Computed values

formula & case & method & lattice constant a [Å] & lattice constant c [Å] & mean distance from the doped site to its 4 nearest neighbours [Å] & change in volume per atom [%] \\
\hline
4H-SiC & Ag replacing Si (site 1 of 2), 2.78% Ag & r2SCAN & 3.088 & 10.12 & 2.140 & 1.171 \\